Computed values

## Ca0.743Ba0.257F2 (Fm-3m), randomly mixed alloy
DFT (r2SCAN) results
mixing enthalpy ΔH_mix: 45.0 meV/atom
mixing enthalpy interaction parameter: 0.706 eV per shared site
ρ_calc: 3.80 g cm⁻³
volume in excess of the Vegard's law prediction: 0.8 %

## Y0.125La0.875VO4 (I4_1/amd), randomly mixed alloy
DFT (r2SCAN) results
mixing enthalpy ΔH_mix: 4.3 meV/atom
mixing enthalpy interaction parameter: 0.238 eV per shared site
ρ_calc: 4.58 g cm⁻³
volume in excess of the Vegard's law prediction: 0.0 %

## Ge0.136Cd0.864Se (P6_3mc), randomly mixed alloy
r²SCAN+rVV10 results
mixing enthalpy ΔH_mix: 25.5 meV/atom
mixing enthalpy interaction parameter: 0.433 eV per shared site
ρ_calc: 5.46 g cm⁻³
volume in excess of the Vegard's law prediction: -0.6 %

## Nb2Ga0.25Sn0.75C (P6_3/mmc), randomly mixed alloy
DFT (r2SCAN) results
mixing enthalpy ΔH_mix: 1.4 meV/atom
mixing enthalpy interaction parameter: 0.031 eV per shared site
ρ_calc: 8.13 g cm⁻³
volume in excess of the Vegard's law prediction: 0.0 %

## Ge0.255Si0.745 (Fd-3m), randomly mixed alloy
DFT (r2SCAN) results
mixing enthalpy ΔH_mix: 6.7 meV/atom
mixing enthalpy interaction parameter: 0.035 eV per shared site
ρ_calc: 3.16 g cm⁻³
volume in excess of the Vegard's law prediction: -0.4 %

## Zn0.629Hg0.371Se (F-43m), randomly mixed alloy
r²SCAN+rVV10 results
mixing enthalpy ΔH_mix: 12.5 meV/atom
mixing enthalpy interaction parameter: 0.107 eV per shared site
ρ_calc: 6.56 g cm⁻³
volume in excess of the Vegard's law prediction: -0.4 %

## Re0.5Ti0.5 (P6_3/mmc), randomly mixed alloy
DFT (r2SCAN) results
remark: The cell didn't keep the structure that is given, since the atoms of one kind of site moved 0.41 Å together, its atoms lie 0.37 Å (rms) from their sites and it was strained by 11%, so its values are those of a distorted form
mixing enthalpy ΔH_mix: -342.2 meV/atom
mixing enthalpy interaction parameter: -1.369 eV per shared site
ρ_calc: 12.75 g cm⁻³
volume in excess of the Vegard's law prediction: -2.6 %

## SnTe0.111S1.889 (P-3m1), randomly mixed alloy
r²SCAN+rVV10 results
mixing enthalpy ΔH_mix: 10.7 meV/atom
mixing enthalpy interaction parameter: 0.307 eV per shared site
ρ_calc: 4.50 g cm⁻³
volume in excess of the Vegard's law prediction: 1.1 %

## Lu0.25V0.75B2 (P6/mmm), randomly mixed alloy
DFT (r2SCAN) results
mixing enthalpy ΔH_mix: 54.3 meV/atom
mixing enthalpy interaction parameter: 0.868 eV per shared site
ρ_calc: 6.73 g cm⁻³
volume in excess of the Vegard's law prediction: -0.2 %

## Ga0.892In0.108P (F-43m), randomly mixed alloy
r²SCAN+rVV10 results
mixing enthalpy ΔH_mix: 9.2 meV/atom
mixing enthalpy interaction parameter: 0.191 eV per shared site
ρ_calc: 4.25 g cm⁻³
volume in excess of the Vegard's law prediction: -0.1 %

## Mg0.514Cd0.486Se (F-43m), randomly mixed alloy
r²SCAN+rVV10 results
mixing enthalpy ΔH_mix: 1.7 meV/atom
mixing enthalpy interaction parameter: 0.014 eV per shared site
ρ_calc: 4.47 g cm⁻³
volume in excess of the Vegard's law prediction: -0.1 %

## Y0.875La0.125ScO3 (Pnma), randomly mixed alloy
DFT (r2SCAN) results
mixing enthalpy ΔH_mix: 5.4 meV/atom
mixing enthalpy interaction parameter: 0.245 eV per shared site
ρ_calc: 5.04 g cm⁻³
volume in excess of the Vegard's law prediction: 0.1 %

## ScRuMn (P63/mmc), random alloy
DFT (r2SCAN) results
mixing enthalpy ΔH_mix: -72.5 meV/atom
mixing enthalpy interaction parameter: -0.435 eV per shared site
ρ_calc: 6.85 g cm⁻³
volume in excess of the Vegard's law prediction: -1.2 %

## Ca0.75Sr0.25SnO3 (Pnma), random alloy
DFT (r2SCAN) results
mixing enthalpy ΔH_mix: 8.0 meV/atom
mixing enthalpy interaction parameter: 0.213 eV per shared site
ρ_calc: 5.76 g cm⁻³
volume in excess of the Vegard's law prediction: 0.2 %

## Mg0.9Cd0.1CN2 (R-3m), randomly mixed alloy
DFT (r2SCAN) results
mixing enthalpy ΔH_mix: 3.3 meV/atom
mixing enthalpy interaction parameter: 0.145 eV per shared site
ρ_calc: 2.74 g cm⁻³
volume in excess of the Vegard's law prediction: 0.1 %

## Pt0.25Sn0.75O2 (P4_2/mnm), randomly mixed alloy
DFT (r2SCAN) results
mixing enthalpy ΔH_mix: 1.9 meV/atom
mixing enthalpy interaction parameter: 0.030 eV per shared site
spin magnetisation per atom: 0.00 μ_B/atom
ρ_calc: 7.97 g cm⁻³
volume in excess of the Vegard's law prediction: 0.1 %

## La0.036In0.964P (F-43m), randomly mixed alloy
r²SCAN+rVV10 results
mixing enthalpy ΔH_mix: 14.9 meV/atom
mixing enthalpy interaction parameter: 0.853 eV per shared site
ρ_calc: 4.71 g cm⁻³
volume in excess of the Vegard's law prediction: 0.1 %

## Pb0.633Cr0.367Te (Fm-3m), random alloy
r²SCAN+rVV10 results
mixing enthalpy ΔH_mix: 76.3 meV/atom
mixing enthalpy interaction parameter: 0.657 eV per shared site
spin magnetisation per atom: 0.73 μ_B/atom
ρ_calc: 7.66 g cm⁻³
volume in excess of the Vegard's law prediction: 1.0 %

## Sr0.25Ca0.75MoO4 (I4_1/a), randomly mixed alloy
DFT (r2SCAN) results
mixing enthalpy ΔH_mix: 4.7 meV/atom
mixing enthalpy interaction parameter: 0.149 eV per shared site
ρ_calc: 4.39 g cm⁻³
volume in excess of the Vegard's law prediction: 0.1 %

## W0.371Mo0.629Se2 (R3m), randomly mixed alloy
r²SCAN+rVV10 results
mixing enthalpy ΔH_mix: -1.2 meV/atom
mixing enthalpy interaction parameter: -0.015 eV per shared site
ρ_calc: 7.68 g cm⁻³
volume in excess of the Vegard's law prediction: -0.1 %

## Sn0.05Hf0.95O2 (P2_1/c), randomly mixed alloy
DFT (r2SCAN) results
mixing enthalpy ΔH_mix: 7.9 meV/atom
mixing enthalpy interaction parameter: 0.496 eV per shared site
ρ_calc: 9.95 g cm⁻³
volume in excess of the Vegard's law prediction: -0.2 %

## In0.875Co0.125Sb (F-43m), random alloy
r²SCAN+rVV10 results
mixing enthalpy ΔH_mix: 14.6 meV/atom
mixing enthalpy interaction parameter: 0.267 eV per shared site
ρ_calc: 5.74 g cm⁻³
volume in excess of the Vegard's law prediction: 0.4 %

## Cd0.875Ag0.125S (P63mc), random alloy
r²SCAN+rVV10 results
mixing enthalpy ΔH_mix: 23.1 meV/atom
mixing enthalpy interaction parameter: 0.422 eV per shared site
ρ_calc: 4.83 g cm⁻³
volume in excess of the Vegard's law prediction: 0.3 %

## SrY1.25In0.75O4 (Pnma), randomly mixed alloy
DFT (r2SCAN) results
mixing enthalpy ΔH_mix: 15.3 meV/atom
mixing enthalpy interaction parameter: 0.229 eV per shared site
ρ_calc: 5.85 g cm⁻³
volume in excess of the Vegard's law prediction: 0.2 %

## YLaO3 (Ia-3), randomly mixed alloy
DFT (r2SCAN) results
mixing enthalpy ΔH_mix: 25.1 meV/atom
mixing enthalpy interaction parameter: 0.251 eV per shared site
ρ_calc: 5.52 g cm⁻³
volume in excess of the Vegard's law prediction: -0.1 %

## SrV0.5Ru0.5O3 (Pm-3m), random alloy
r²SCAN+U results
mixing enthalpy ΔH_mix: -17.4 meV/atom
mixing enthalpy interaction parameter: -0.348 eV per shared site
spin magnetisation per atom: 0.25 μ_B/atom
ρ_calc: 5.96 g cm⁻³
volume in excess of the Vegard's law prediction: 0.1 %

## NiMn0.25Cu0.75F6 (R-3), random alloy
r²SCAN+U results
mixing enthalpy ΔH_mix: 10.3 meV/atom
mixing enthalpy interaction parameter: 0.440 eV per shared site
spin magnetisation per atom: 0.25 μ_B/atom
ρ_calc: 4.30 g cm⁻³
volume in excess of the Vegard's law prediction: 0.1 %

## Sr2Cr0.75Al0.25TaO6 (Fm-3m), random alloy
r²SCAN+U results
remark: The cell didn't keep the structure that is given, since the atoms of one kind of site moved 0.18 Å together, so its values are those of a distorted form
mixing enthalpy ΔH_mix: -0.3 meV/atom
mixing enthalpy interaction parameter: -0.016 eV per shared site
ρ_calc: 6.80 g cm⁻³
volume in excess of the Vegard's law prediction: -0.2 %

## Rh0.5Fe1.5MnAl (I4mm), randomly mixed alloy
DFT (r2SCAN) results
mixing enthalpy ΔH_mix: 45.6 meV/atom
mixing enthalpy interaction parameter: 0.487 eV per shared site
spin magnetisation per atom: 0.00 μ_B/atom
ρ_calc: 6.90 g cm⁻³
volume in excess of the Vegard's law prediction: 0.4 %

## Mn0.5Fe0.5Pd (P4/mmm), randomly mixed alloy
DFT (r2SCAN) results
mixing enthalpy ΔH_mix: 71.2 meV/atom
mixing enthalpy interaction parameter: 0.569 eV per shared site
spin magnetisation per atom: 2.01 μ_B/atom
ρ_calc: 9.32 g cm⁻³
volume in excess of the Vegard's law prediction: 1.5 %

## BiAs0.25V0.75O4 (I4_1/a), randomly mixed alloy
DFT (r2SCAN) results
mixing enthalpy ΔH_mix: -1.0 meV/atom
mixing enthalpy interaction parameter: -0.031 eV per shared site
ρ_calc: 7.19 g cm⁻³
volume in excess of the Vegard's law prediction: 0.0 %

## Ag0.067Be0.933Se (F-43m), randomly mixed alloy
DFT (r2SCAN) results
remark: Its Ag was calculated without spin, though such an ion may have a moment. In our three tests the state with spin was the lower, so these values may be a wrong state's
mixing enthalpy ΔH_mix: 24.8 meV/atom
mixing enthalpy interaction parameter: 0.796 eV per shared site
ρ_calc: 4.44 g cm⁻³
volume in excess of the Vegard's law prediction: -0.1 %